Relaxed structures from a DFT study of an Al vacancy near the interface of pseudomorphic Al0.5Ga0.5N on GaN(0001)

They can include metastable forms and reference structures, such as a clean host or a free molecule. Learned potentials proposed many of the starting structures, and made any amorphous part.

A periodic cell (Al39Ga120N160, net moment 3 μB), relaxed in HSE06:
319
Lattice="12.7344 0 0 0 11.0283 0 0 0 25.6158" pbc="T T T"
N 0.001 1.841 0.731
N 3.181 1.836 0.687
N 6.371 1.838 0.733
N 9.551 1.839 0.687
N 1.589 4.595 0.689
N 4.778 4.588 0.726
N 7.96 4.595 0.692
N 11.145 4.598 0.732
N 3.178 7.36 0.725
N 6.377 7.359 0.687
N 9.556 7.355 0.733
N 12.731 7.353 0.686
N 1.591 10.114 0.732
N 4.774 10.112 0.691
N 7.965 10.114 0.732
N 11.141 10.11 0.684
Ga 4.771 0.919 1.342
Ga 11.138 0.917 1.339
Ga 3.179 3.673 1.338
Ga 9.548 3.674 1.342
Ga 1.586 6.433 1.338
Ga 4.781 6.438 1.329
Ga 7.958 6.432 1.341
Ga 6.365 9.192 1.341
Ga 12.729 9.189 1.34
Ga 1.595 0.924 1.354
Ga 7.967 0.924 1.355
Ga 0.004 3.68 1.355
Ga 6.373 3.679 1.352
Ga 11.149 6.437 1.355
Ga 3.187 9.196 1.351
Ga 9.558 9.195 1.354
N 1.593 0.922 3.308
N 4.773 0.92 3.301
N 7.961 0.922 3.309
N 11.141 0.919 3.3
N 0.001 3.678 3.309
N 3.181 3.676 3.299
N 6.37 3.678 3.307
N 9.55 3.676 3.301
N 1.589 6.433 3.299
N 4.777 6.436 3.294
N 7.958 6.433 3.301
N 11.145 6.435 3.309
N 3.185 9.193 3.307
N 6.366 9.192 3.3
N 9.553 9.193 3.309
N 12.732 9.19 3.3
Ga -0.001 1.838 3.936
Ga 3.184 1.84 3.939
Ga 6.366 1.839 3.936
Ga 9.552 1.839 3.939
Ga 1.593 4.597 3.937
Ga 4.774 4.598 3.929
Ga 7.96 4.596 3.938
Ga 11.142 4.596 3.937
Ga 0.001 7.354 3.938
Ga 3.185 7.352 3.929
Ga 6.366 7.353 3.933
Ga 9.55 7.353 3.936
Ga 1.591 10.11 3.935
Ga 4.776 10.111 3.938
Ga 7.959 10.11 3.936
Ga 11.144 10.111 3.939
N -0.001 1.839 5.894
N 3.183 1.839 5.896
N 6.366 1.839 5.894
N 9.551 1.839 5.896
N 1.592 4.596 5.895
N 4.774 4.596 5.89
N 7.959 4.596 5.895
N 11.142 4.596 5.895
N 0 7.353 5.896
N 3.183 7.353 5.89
N 6.366 7.353 5.892
N 9.55 7.353 5.894
N 1.591 10.11 5.893
N 4.775 10.11 5.895
N 7.958 10.11 5.894
N 11.142 10.11 5.896
Ga 1.591 0.919 6.527
Ga 4.775 0.92 6.527
Ga 7.958 0.919 6.528
Ga 11.142 0.92 6.528
Ga -0.001 3.677 6.527
Ga 3.184 3.678 6.526
Ga 6.365 3.677 6.526
Ga 9.55 3.677 6.528
Ga 1.592 6.434 6.526
Ga 4.774 6.434 6.525
Ga 7.958 6.434 6.526
Ga 11.142 6.434 6.528
Ga 0 9.191 6.528
Ga 3.183 9.19 6.526
Ga 6.367 9.19 6.526
Ga 9.55 9.191 6.528
N 1.59 0.919 8.486
N 4.774 0.919 8.484
N 7.957 0.919 8.487
N 11.141 0.919 8.485
N 3.183 3.677 8.483
N 6.365 3.676 8.486
N 9.549 3.676 8.485
N 12.733 3.676 8.487
N 1.591 6.434 8.483
N 4.774 6.433 8.485
N 7.957 6.434 8.484
N 11.141 6.433 8.487
N -0.001 9.191 8.484
N 3.182 9.19 8.486
N 6.366 9.19 8.483
N 9.549 9.191 8.487
Ga 3.183 1.839 9.116
Ga 6.365 1.838 9.119
Ga 9.55 1.839 9.117
Ga 12.732 1.838 9.12
Ga 1.592 4.596 9.116
Ga 4.773 4.595 9.119
Ga 7.958 4.596 9.117
Ga 11.14 4.595 9.119
Ga 0 7.353 9.117
Ga 3.181 7.352 9.119
Ga 6.367 7.353 9.116
Ga 9.548 7.352 9.119
Ga 1.589 10.109 9.119
Ga 4.775 10.11 9.116
Ga 7.956 10.109 9.119
Ga 11.142 10.11 9.117
N 3.184 1.839 11.073
N 6.363 1.837 11.078
N 9.551 1.839 11.073
N 12.73 1.836 11.079
N 1.592 4.596 11.073
N 4.771 4.594 11.079
N 7.959 4.596 11.073
N 11.138 4.594 11.078
N 0 7.353 11.073
N 3.179 7.351 11.079
N 6.367 7.353 11.073
N 9.546 7.351 11.079
N 1.587 10.108 11.079
N 4.776 10.11 11.073
N 7.954 10.108 11.079
N 11.143 10.11 11.073
Ga 1.591 0.92 11.705
Ga 4.771 0.918 11.714
Ga 7.959 0.92 11.705
Ga 11.138 0.917 11.717
Ga -0.001 3.677 11.704
Ga 3.179 3.675 11.715
Ga 6.367 3.677 11.704
Ga 9.547 3.674 11.715
Ga 1.587 6.432 11.715
Ga 4.775 6.434 11.705
Ga 7.954 6.432 11.716
Ga 11.142 6.434 11.705
Ga 3.183 9.191 11.705
Ga 6.363 9.189 11.716
Ga 9.551 9.191 11.705
Ga 12.73 9.189 11.716
N 1.62 0.937 13.658
N 4.743 0.902 13.681
N 7.988 0.937 13.659
N 11.11 0.901 13.684
N 0.027 3.693 13.658
N 3.151 3.658 13.682
N 6.395 3.693 13.659
N 9.519 3.658 13.682
N 1.559 6.416 13.682
N 7.926 6.416 13.683
N 4.803 6.451 13.66
N 11.171 6.45 13.658
N 3.211 9.208 13.659
N 6.335 9.172 13.683
N 9.579 9.208 13.659
N 12.701 9.173 13.682
Ga 0 1.839 14.277
Al 3.18 1.836 14.262
Ga 6.367 1.838 14.276
Al 9.548 1.837 14.265
Al 1.587 4.594 14.261
Ga 4.775 4.596 14.276
Al 7.957 4.594 14.261
Ga 11.142 4.596 14.277
Ga 3.183 7.354 14.276
Al 6.364 7.351 14.264
Ga 9.551 7.354 14.277
Al 12.73 7.352 14.263
Ga 1.591 10.111 14.277
Al 4.772 10.11 14.261
Ga 7.96 10.111 14.277
Al 11.139 10.108 14.265
N 3.149 1.817 16.158
N 9.517 1.819 16.161
N 0.025 1.854 16.235
N 6.394 1.853 16.233
N 1.554 4.575 16.155
N 4.801 4.611 16.235
N 7.926 4.575 16.155
N 11.168 4.611 16.235
N 6.332 7.333 16.162
N 12.697 7.334 16.158
N 3.209 7.369 16.235
N 9.577 7.369 16.234
N 1.616 10.126 16.234
N 4.74 10.094 16.156
N 7.987 10.126 16.234
N 11.107 10.089 16.162
Al 1.594 0.922 16.799
Ga 4.764 0.915 16.805
Al 7.963 0.921 16.8
Ga 11.131 0.912 16.805
Al 0.001 3.678 16.798
Ga 3.168 3.668 16.798
Al 6.373 3.677 16.794
Ga 9.54 3.67 16.804
Ga 1.576 6.425 16.798
Al 4.776 6.436 16.794
Ga 7.95 6.425 16.798
Al 11.144 6.436 16.799
Al 3.187 9.197 16.795
Ga 6.355 9.189 16.799
Al 9.553 9.192 16.802
Ga 12.723 9.184 16.805
N 1.622 0.939 18.693
N 7.992 0.937 18.694
N 0.029 3.694 18.693
N 6.405 3.696 18.685
N 4.802 6.451 18.699
N 11.172 6.452 18.693
N 3.218 9.217 18.685
N 9.581 9.207 18.697
N 4.742 0.906 18.766
N 11.109 0.898 18.765
N 3.142 3.658 18.752
N 9.518 3.656 18.764
N 1.553 6.409 18.752
N 7.926 6.409 18.753
N 6.329 9.177 18.754
N 12.702 9.17 18.765
Ga 0.005 1.841 19.332
Al 3.174 1.838 19.332
Ga 6.377 1.846 19.334
Al 9.544 1.833 19.332
Al 1.581 4.591 19.326
Ga 4.78 4.604 19.313
Al 7.952 4.591 19.331
Ga 11.148 4.6 19.332
Al 6.355 7.347 19.311
Al 12.726 7.346 19.332
Ga 3.191 7.355 19.313
Ga 9.553 7.353 19.336
Ga 1.6 10.115 19.334
Al 4.767 10.109 19.331
Ga 7.962 10.112 19.337
Al 11.134 10.103 19.334
N 3.135 1.804 21.227
N 9.521 1.819 21.227
N 4.806 4.343 21.223
N 1.545 4.57 21.224
N 7.936 4.57 21.228
N 12.681 7.33 21.225
N 6.527 7.447 21.172
N 2.98 7.507 21.223
N 4.74 10.103 21.228
N 11.106 10.087 21.228
N 6.414 1.839 21.297
N 0.022 1.859 21.296
N 11.172 4.613 21.296
N 9.591 7.366 21.298
N 1.605 10.146 21.297
N 7.998 10.137 21.298
Al 1.582 0.928 21.869
Ga 4.767 0.928 21.865
Al 7.978 0.918 21.869
Ga 11.132 0.909 21.865
Ga 3.133 3.654 21.881
Al 6.421 3.652 21.887
Ga 9.551 3.667 21.867
Al 12.729 3.676 21.867
Ga 1.546 6.404 21.88
Ga 7.967 6.408 21.886
Al 11.144 6.433 21.869
Ga 6.35 9.215 21.885
Al 9.554 9.188 21.866
Ga 12.722 9.182 21.863
Al 3.185 9.252 21.886
N 1.622 0.943 23.765
N 4.742 0.905 23.827
N 8.001 0.942 23.766
N 11.109 0.9 23.826
N 0.034 3.698 23.764
N 3.14 3.651 23.829
N 6.415 3.691 23.771
N 9.52 3.657 23.828
N 1.547 6.41 23.829
N 7.938 6.411 23.835
N 11.179 6.452 23.765
N 3.218 9.227 23.77
N 6.338 9.186 23.834
N 9.588 9.21 23.764
N 12.7 9.17 23.825
N 4.811 6.455 23.956
Ga 0.003 1.844 24.395
Al 3.177 1.832 24.405
Ga 6.377 1.836 24.398
Al 9.551 1.838 24.404
Al 1.585 4.593 24.41
Ga 4.781 4.575 24.374
Al 7.961 4.594 24.413
Ga 11.149 4.599 24.396
Ga 3.168 7.369 24.373
Al 6.394 7.369 24.395
Ga 9.565 7.358 24.397
Al 12.726 7.352 24.404
Ga 1.59 10.118 24.397
Al 4.774 10.114 24.411
Ga 7.973 10.119 24.397
Al 11.14 10.108 24.4

A periodic cell (Al39Ga120N160, net moment 1 μB), relaxed in HSE06:
319
Lattice="12.7344 0 0 0 11.0283 0 0 0 25.6158" pbc="T T T"
N 0 1.838 0.731
N 3.18 1.832 0.685
N 6.371 1.834 0.73
N 9.55 1.836 0.686
N 1.588 4.593 0.687
N 4.777 4.586 0.726
N 7.959 4.592 0.69
N 11.144 4.595 0.73
N 12.731 7.35 0.685
N 3.177 7.357 0.732
N 6.377 7.357 0.696
N 9.555 7.352 0.731
N 1.591 10.11 0.732
N 4.774 10.107 0.691
N 7.964 10.11 0.733
N 11.14 10.106 0.684
Ga 4.77 0.918 1.34
Ga 11.137 0.914 1.339
Ga 3.177 3.669 1.335
Ga 9.547 3.671 1.341
Ga 1.582 6.426 1.341
Ga 4.78 6.43 1.338
Ga 7.961 6.425 1.346
Ga 6.364 9.194 1.347
Ga 12.727 9.186 1.34
Ga 1.595 0.922 1.353
Ga 7.966 0.923 1.354
Ga 0.004 3.677 1.353
Ga 6.373 3.675 1.35
Ga 11.148 6.433 1.354
Ga 3.187 9.197 1.356
Ga 9.558 9.192 1.355
N 1.593 0.919 3.308
N 4.773 0.918 3.3
N 7.961 0.919 3.309
N 11.14 0.916 3.299
N 0.001 3.676 3.308
N 3.18 3.674 3.297
N 6.369 3.676 3.306
N 9.549 3.674 3.3
N 1.589 6.431 3.3
N 4.777 6.433 3.298
N 7.958 6.431 3.303
N 11.144 6.433 3.308
N 3.185 9.191 3.309
N 6.365 9.19 3.303
N 9.553 9.19 3.309
N 12.732 9.188 3.299
Ga 3.184 1.838 3.938
Ga 6.366 1.837 3.935
Ga 9.552 1.838 3.939
Ga 12.733 1.836 3.935
Ga 1.592 4.594 3.938
Ga 4.774 4.594 3.931
Ga 7.96 4.593 3.939
Ga 11.141 4.593 3.936
Ga 3.183 7.35 3.932
Ga 0 7.352 3.94
Ga 6.366 7.351 3.936
Ga 9.55 7.351 3.938
Ga 1.589 10.108 3.936
Ga 4.775 10.11 3.94
Ga 7.959 10.109 3.938
Ga 11.143 10.109 3.939
N -0.001 1.837 5.893
N 3.183 1.838 5.895
N 6.366 1.837 5.893
N 9.55 1.838 5.896
N 1.591 4.595 5.894
N 4.774 4.595 5.89
N 7.958 4.595 5.895
N 11.141 4.594 5.894
N 0 7.352 5.896
N 3.183 7.351 5.891
N 6.366 7.352 5.893
N 9.55 7.352 5.895
N 1.591 10.108 5.894
N 4.775 10.109 5.896
N 7.958 10.108 5.895
N 11.142 10.109 5.896
Ga 1.59 0.918 6.528
Ga 4.775 0.919 6.528
Ga 7.958 0.919 6.528
Ga 11.142 0.919 6.528
Ga -0.001 3.675 6.527
Ga 3.183 3.676 6.527
Ga 6.365 3.676 6.527
Ga 9.55 3.676 6.528
Ga 1.592 6.433 6.527
Ga 4.774 6.432 6.527
Ga 7.958 6.433 6.527
Ga 11.141 6.432 6.529
Ga -0.001 9.19 6.529
Ga 3.182 9.189 6.527
Ga 6.366 9.19 6.528
Ga 9.55 9.19 6.529
N 1.59 0.919 8.486
N 4.774 0.919 8.484
N 7.957 0.919 8.486
N 11.141 0.919 8.484
N 3.182 3.676 8.483
N 6.365 3.676 8.485
N 9.549 3.676 8.484
N 12.733 3.676 8.486
N 1.591 6.433 8.483
N 4.774 6.433 8.485
N 7.957 6.433 8.484
N 11.141 6.433 8.487
N -0.001 9.19 8.484
N 3.182 9.19 8.486
N 6.366 9.19 8.484
N 9.549 9.19 8.487
Ga 3.183 1.839 9.117
Ga 6.364 1.838 9.119
Ga 9.55 1.838 9.117
Ga 12.732 1.837 9.12
Ga 1.592 4.596 9.117
Ga 4.773 4.595 9.12
Ga 7.958 4.596 9.117
Ga 11.14 4.594 9.12
Ga 0 7.353 9.117
Ga 3.181 7.351 9.12
Ga 6.367 7.353 9.117
Ga 9.548 7.351 9.12
Ga 1.589 10.108 9.12
Ga 4.775 10.11 9.117
Ga 7.956 10.108 9.12
Ga 11.142 10.11 9.117
N 3.184 1.84 11.072
N 6.363 1.837 11.077
N 9.551 1.839 11.073
N 12.73 1.837 11.078
N 1.592 4.597 11.072
N 4.771 4.595 11.078
N 7.959 4.597 11.073
N 11.138 4.594 11.078
N 0.001 7.354 11.073
N 3.179 7.351 11.079
N 6.367 7.354 11.073
N 9.546 7.351 11.079
N 1.588 10.108 11.079
N 4.776 10.111 11.074
N 7.954 10.108 11.079
N 11.143 10.111 11.073
Ga 1.592 0.921 11.705
Ga 4.771 0.919 11.715
Ga 7.959 0.921 11.705
Ga 11.138 0.918 11.717
Ga 0 3.677 11.705
Ga 3.18 3.675 11.716
Ga 6.367 3.677 11.705
Ga 9.547 3.675 11.716
Ga 1.588 6.432 11.716
Ga 4.775 6.435 11.706
Ga 7.954 6.432 11.717
Ga 11.143 6.434 11.704
Ga 3.183 9.191 11.706
Ga 6.363 9.189 11.717
Ga 9.551 9.192 11.705
Ga 12.73 9.189 11.716
N 1.621 0.938 13.658
N 4.743 0.904 13.68
N 7.988 0.939 13.658
N 11.11 0.902 13.683
N 0.028 3.694 13.657
N 3.152 3.659 13.68
N 6.395 3.695 13.657
N 9.519 3.659 13.681
N 1.56 6.417 13.683
N 7.926 6.417 13.683
N 4.804 6.452 13.659
N 11.171 6.451 13.657
N 3.212 9.209 13.66
N 6.335 9.174 13.684
N 9.58 9.209 13.658
N 12.702 9.174 13.682
Ga 0.001 1.841 14.278
Al 3.181 1.839 14.265
Ga 6.367 1.841 14.278
Al 9.548 1.838 14.264
Al 1.589 4.594 14.262
Ga 4.776 4.597 14.278
Al 7.956 4.593 14.261
Ga 11.143 4.597 14.277
Ga 3.185 7.354 14.279
Al 6.363 7.352 14.266
Ga 9.553 7.355 14.274
Al 12.731 7.353 14.262
Ga 1.591 10.113 14.276
Al 4.772 10.113 14.261
Ga 7.961 10.113 14.276
Al 11.14 10.11 14.265
N 3.15 1.822 16.159
N 9.517 1.82 16.16
N 0.026 1.856 16.234
N 6.394 1.857 16.234
N 1.556 4.575 16.155
N 4.802 4.614 16.233
N 7.926 4.574 16.154
N 11.169 4.612 16.234
N 6.332 7.334 16.165
N 12.698 7.336 16.157
N 3.21 7.37 16.238
N 9.58 7.371 16.231
N 1.617 10.129 16.233
N 4.74 10.097 16.155
N 7.989 10.13 16.232
N 11.108 10.091 16.161
Al 1.596 0.926 16.799
Ga 4.764 0.921 16.808
Al 7.962 0.926 16.8
Ga 11.132 0.914 16.804
Al 0.003 3.68 16.799
Ga 3.174 3.674 16.812
Al 6.369 3.682 16.805
Ga 9.539 3.671 16.804
Ga 1.575 6.424 16.795
Al 4.777 6.431 16.802
Ga 7.954 6.423 16.791
Al 11.146 6.436 16.797
Al 3.187 9.201 16.791
Ga 6.356 9.195 16.791
Al 9.554 9.194 16.799
Ga 12.724 9.186 16.803
N 1.622 0.942 18.692
N 7.993 0.941 18.693
N 0.028 3.695 18.693
N 6.405 3.701 18.689
N 1.552 6.41 18.75
N 7.932 6.41 18.747
N 4.805 6.454 18.706
N 11.174 6.451 18.691
N 3.217 9.222 18.683
N 6.332 9.185 18.748
N 9.582 9.208 18.695
N 4.742 0.909 18.767
N 11.109 0.898 18.763
N 3.143 3.661 18.758
N 9.52 3.657 18.763
N 12.702 9.171 18.764
Ga 0.006 1.843 19.331
Al 3.174 1.845 19.339
Al 9.544 1.835 19.331
Ga 6.375 1.856 19.341
Al 1.586 4.587 19.329
Al 7.949 4.588 19.33
Ga 11.149 4.598 19.332
Al 12.726 7.346 19.327
Ga 3.191 7.355 19.287
Al 6.362 7.351 19.268
Ga 9.557 7.354 19.329
Ga 1.598 10.12 19.328
Al 4.768 10.115 19.326
Ga 7.966 10.12 19.329
Al 11.135 10.105 19.332
Ga 4.782 4.6 19.407
N 6.591 7.489 21.141
N 3.126 1.796 21.229
N 9.523 1.817 21.225
N 1.546 4.564 21.225
N 7.931 4.566 21.227
N 12.678 7.33 21.223
N 2.938 7.533 21.204
N 4.74 10.101 21.227
N 11.105 10.086 21.227
N 6.421 1.832 21.301
N 0.019 1.856 21.295
N 4.808 4.455 21.284
N 11.171 4.609 21.297
N 9.593 7.365 21.294
N 1.598 10.145 21.294
N 8.005 10.137 21.295
Al 1.582 0.935 21.867
Ga 4.765 0.944 21.858
Al 7.977 0.926 21.867
Ga 11.131 0.909 21.863
Al 0 3.673 21.865
Ga 3.196 3.679 21.856
Al 6.356 3.676 21.864
Ga 9.543 3.663 21.864
Ga 1.53 6.385 21.876
Ga 7.991 6.385 21.885
Al 11.144 6.427 21.865
Al 9.558 9.188 21.864
Ga 12.718 9.181 21.862
Al 3.177 9.279 21.888
Ga 6.357 9.254 21.89
N 1.618 0.937 23.766
N 4.741 0.899 23.825
N 8.002 0.937 23.766
N 11.108 0.896 23.826
N 3.137 3.644 23.829
N 0.032 3.695 23.764
N 6.415 3.684 23.77
N 9.518 3.654 23.827
N 1.547 6.407 23.826
N 7.935 6.408 23.831
N 11.177 6.448 23.763
N 3.217 9.224 23.77
N 6.338 9.183 23.833
N 9.587 9.206 23.763
N 12.699 9.166 23.825
N 4.809 6.456 24.025
Ga 0.001 1.841 24.394
Al 3.175 1.831 24.398
Ga 6.378 1.834 24.391
Al 9.551 1.836 24.403
Ga 4.778 4.545 24.368
Al 1.588 4.582 24.404
Al 7.955 4.583 24.408
Ga 11.147 4.593 24.393
Al 12.722 7.348 24.403
Ga 3.142 7.378 24.391
Al 6.418 7.38 24.418
Ga 9.567 7.354 24.397
Ga 1.584 10.12 24.398
Al 4.773 10.116 24.413
Ga 7.978 10.121 24.399
Al 11.139 10.106 24.4

A periodic cell (Al39Ga120N160, charge -1, net moment 2 μB), relaxed in HSE06:
319
Lattice="12.7344 0 0 0 11.0283 0 0 0 25.6158" pbc="T T T"
N 3.179 1.835 0.684
N 6.37 1.835 0.731
N 9.549 1.837 0.688
N 12.732 1.841 0.733
N 1.586 4.594 0.684
N 4.778 4.587 0.721
N 7.958 4.593 0.691
N 11.142 4.596 0.733
N 3.176 7.36 0.72
N 6.378 7.359 0.696
N 9.553 7.353 0.734
N 12.727 7.352 0.684
N 1.587 10.114 0.731
N 4.772 10.11 0.689
N 7.962 10.111 0.733
N 11.137 10.108 0.684
Ga 1.594 0.923 1.345
Ga 4.768 0.918 1.331
Ga 7.964 0.923 1.349
Ga 11.137 0.916 1.334
Ga 0.004 3.681 1.346
Ga 3.177 3.673 1.324
Ga 6.369 3.677 1.342
Ga 9.547 3.672 1.336
Ga 1.585 6.431 1.324
Ga 4.774 6.434 1.322
Ga 7.958 6.427 1.34
Ga 11.148 6.436 1.348
Ga 3.184 9.194 1.34
Ga 6.36 9.195 1.339
Ga 9.556 9.193 1.349
Ga 12.727 9.187 1.331
N 1.591 0.921 3.306
N 4.772 0.919 3.298
N 7.96 0.92 3.308
N 11.139 0.918 3.299
N 0 3.678 3.306
N 3.18 3.676 3.293
N 6.368 3.677 3.304
N 9.548 3.675 3.3
N 1.588 6.433 3.293
N 4.776 6.435 3.292
N 7.957 6.432 3.302
N 11.143 6.434 3.307
N 3.183 9.193 3.303
N 6.364 9.191 3.301
N 9.551 9.191 3.308
N 12.73 9.189 3.297
Ga 3.183 1.841 3.93
Ga 6.364 1.838 3.929
Ga 9.551 1.838 3.935
Ga 12.732 1.838 3.929
Ga 1.592 4.597 3.929
Ga 4.772 4.597 3.922
Ga 7.958 4.594 3.934
Ga 11.141 4.595 3.93
Ga 0.001 7.353 3.931
Ga 3.182 7.352 3.921
Ga 6.364 7.352 3.928
Ga 9.549 7.352 3.932
Ga 1.589 10.109 3.927
Ga 4.773 10.111 3.932
Ga 7.957 10.109 3.932
Ga 11.143 10.11 3.934
N 3.182 1.839 5.891
N 6.365 1.838 5.891
N 9.55 1.838 5.894
N 12.732 1.838 5.891
N 1.591 4.596 5.89
N 4.774 4.596 5.886
N 7.958 4.595 5.893
N 11.141 4.595 5.892
N -0.001 7.353 5.892
N 3.182 7.352 5.886
N 6.365 7.352 5.889
N 9.549 7.353 5.893
N 1.59 10.11 5.889
N 4.774 10.11 5.892
N 7.957 10.109 5.892
N 11.141 10.11 5.893
Ga 1.59 0.919 6.522
Ga 4.774 0.92 6.523
Ga 7.957 0.919 6.524
Ga 11.142 0.92 6.524
Ga -0.001 3.676 6.523
Ga 3.183 3.677 6.521
Ga 6.364 3.677 6.522
Ga 9.55 3.677 6.525
Ga 1.591 6.434 6.521
Ga 4.773 6.433 6.521
Ga 7.957 6.434 6.523
Ga 11.141 6.433 6.524
Ga -0.001 9.191 6.523
Ga 3.181 9.19 6.521
Ga 6.365 9.19 6.523
Ga 9.549 9.191 6.525
N 1.59 0.919 8.482
N 4.774 0.919 8.48
N 7.957 0.919 8.484
N 11.141 0.919 8.481
N 3.182 3.677 8.478
N 6.365 3.676 8.482
N 9.549 3.676 8.482
N 12.732 3.676 8.482
N 1.59 6.434 8.479
N 4.773 6.434 8.481
N 7.957 6.434 8.48
N 11.14 6.434 8.483
N 3.181 9.19 8.481
N 6.365 9.191 8.48
N 9.549 9.191 8.484
N 12.733 9.191 8.48
Ga 3.183 1.839 9.114
Ga 6.364 1.838 9.117
Ga 9.55 1.839 9.116
Ga 12.732 1.838 9.118
Ga 1.591 4.596 9.114
Ga 4.772 4.595 9.117
Ga 7.958 4.596 9.115
Ga 11.14 4.595 9.118
Ga 0 7.353 9.115
Ga 3.181 7.352 9.117
Ga 6.366 7.353 9.115
Ga 9.548 7.352 9.119
Ga 1.589 10.109 9.117
Ga 4.774 10.11 9.115
Ga 7.956 10.109 9.119
Ga 11.142 10.11 9.116
N 3.184 1.84 11.068
N 6.363 1.837 11.075
N 9.552 1.839 11.07
N 12.73 1.837 11.075
N 1.592 4.597 11.068
N 4.771 4.594 11.074
N 7.959 4.597 11.07
N 11.139 4.594 11.075
N 0.001 7.354 11.069
N 3.179 7.351 11.074
N 6.367 7.354 11.069
N 9.546 7.351 11.076
N 1.587 10.108 11.075
N 4.776 10.111 11.069
N 7.954 10.108 11.076
N 11.143 10.111 11.07
Ga 1.592 0.92 11.707
Ga 4.771 0.918 11.716
Ga 7.959 0.921 11.707
Ga 11.139 0.918 11.719
Ga 0.001 3.678 11.706
Ga 3.179 3.675 11.717
Ga 6.366 3.678 11.706
Ga 9.547 3.675 11.717
Ga 1.588 6.432 11.717
Ga 4.775 6.435 11.706
Ga 7.954 6.433 11.718
Ga 11.143 6.435 11.706
Ga 3.183 9.191 11.706
Ga 6.362 9.189 11.718
Ga 9.551 9.192 11.707
Ga 12.731 9.189 11.718
N 1.621 0.938 13.656
N 4.743 0.903 13.677
N 7.988 0.938 13.657
N 11.111 0.901 13.682
N 0.029 3.694 13.655
N 3.152 3.659 13.678
N 6.396 3.694 13.655
N 9.52 3.658 13.679
N 1.56 6.416 13.678
N 7.926 6.417 13.681
N 4.804 6.452 13.654
N 11.172 6.451 13.656
N 3.212 9.209 13.655
N 6.335 9.173 13.681
N 9.581 9.209 13.657
N 12.703 9.173 13.68
Ga 0.002 1.84 14.283
Al 3.181 1.839 14.269
Ga 6.367 1.841 14.283
Al 9.548 1.837 14.269
Al 1.59 4.595 14.269
Ga 4.775 4.598 14.285
Al 7.956 4.593 14.265
Ga 11.145 4.597 14.282
Al -0.001 7.352 14.269
Ga 3.185 7.354 14.285
Al 6.361 7.351 14.271
Ga 9.553 7.354 14.281
Ga 1.593 10.111 14.284
Al 4.771 10.111 14.267
Ga 7.961 10.112 14.281
Al 11.141 10.108 14.27
N 3.15 1.821 16.158
N 9.518 1.819 16.16
N 0.027 1.855 16.235
N 6.394 1.855 16.233
N 1.557 4.577 16.155
N 4.802 4.613 16.231
N 7.927 4.574 16.153
N 11.17 4.612 16.234
N 6.33 7.333 16.164
N 12.701 7.335 16.158
N 3.211 7.37 16.232
N 9.58 7.37 16.233
N 1.618 10.127 16.233
N 4.74 10.095 16.154
N 7.989 10.127 16.233
N 11.11 10.09 16.162
Al 1.599 0.923 16.809
Ga 4.763 0.918 16.817
Al 7.962 0.925 16.807
Ga 11.134 0.913 16.812
Al 0.008 3.682 16.807
Ga 3.173 3.674 16.821
Al 6.369 3.682 16.811
Ga 9.54 3.671 16.811
Ga 1.584 6.428 16.821
Al 4.77 6.433 16.822
Ga 7.951 6.424 16.801
Al 11.15 6.437 16.806
Al 3.188 9.193 16.812
Ga 6.353 9.192 16.802
Al 9.555 9.193 16.807
Ga 12.727 9.183 16.817
N 1.622 0.941 18.695
N 7.994 0.938 18.696
N 0.029 3.695 18.696
N 6.41 3.696 18.687
N 4.802 6.452 18.707
N 11.174 6.452 18.695
N 3.22 9.222 18.689
N 9.582 9.207 18.699
N 4.743 0.91 18.769
N 11.111 0.897 18.767
N 3.142 3.661 18.758
N 9.522 3.655 18.766
N 1.554 6.41 18.758
N 7.931 6.408 18.751
N 6.331 9.182 18.752
N 12.703 9.171 18.769
Ga 0.011 1.844 19.34
Al 3.173 1.847 19.348
Al 9.545 1.832 19.337
Ga 6.374 1.855 19.349
Al 1.589 4.596 19.342
Al 7.948 4.585 19.335
Ga 11.152 4.6 19.339
Al 0.001 7.344 19.347
Al 6.348 7.345 19.284
Ga 9.557 7.351 19.338
Al 4.76 10.112 19.338
Ga 7.963 10.115 19.338
Al 11.138 10.101 19.341
Ga 4.784 4.608 19.417
Ga 3.197 7.359 19.417
Ga 1.608 10.114 19.351
N 6.584 7.48 21.149
N 3.122 1.799 21.234
N 9.523 1.813 21.23
N 1.548 4.575 21.231
N 7.934 4.558 21.231
N 12.662 7.327 21.232
N 4.731 10.105 21.232
N 11.101 10.086 21.233
N 6.428 1.814 21.305
N 0.015 1.868 21.301
N 4.825 4.407 21.277
N 11.168 4.609 21.302
N 9.585 7.36 21.301
N 3.041 7.493 21.277
N 8.001 10.128 21.301
N 1.587 10.169 21.306
Ga 3.197 3.69 21.848
Ga 1.606 6.444 21.848
Al 1.581 0.937 21.87
Ga 4.756 0.935 21.855
Al 7.979 0.914 21.869
Ga 11.136 0.909 21.864
Al 0.009 3.689 21.866
Al 6.362 3.655 21.861
Ga 9.546 3.661 21.865
Ga 7.979 6.381 21.886
Al 11.148 6.43 21.868
Al 3.159 9.202 21.86
Ga 6.335 9.242 21.884
Al 9.555 9.183 21.866
Ga 12.729 9.174 21.855
N 1.614 0.946 23.773
N 4.74 0.904 23.828
N 8.003 0.935 23.77
N 11.107 0.897 23.829
N 3.136 3.649 23.83
N 0.029 3.698 23.768
N 6.418 3.68 23.773
N 9.518 3.653 23.831
N 1.54 6.41 23.829
N 7.933 6.407 23.836
N 11.171 6.448 23.769
N 3.209 9.236 23.772
N 6.334 9.184 23.835
N 9.585 9.205 23.767
N 12.695 9.169 23.827
N 4.811 6.457 24.029
Ga 4.778 4.55 24.35
Ga 3.144 7.381 24.349
Ga 0 1.846 24.39
Al 3.173 1.837 24.392
Ga 6.375 1.832 24.386
Al 9.55 1.835 24.401
Al 1.588 4.596 24.391
Al 7.954 4.583 24.405
Ga 11.147 4.596 24.39
Al 12.726 7.348 24.392
Al 6.412 7.38 24.411
Ga 9.564 7.353 24.394
Ga 1.586 10.121 24.386
Al 4.761 10.115 24.4
Ga 7.972 10.117 24.393
Al 11.14 10.105 24.395
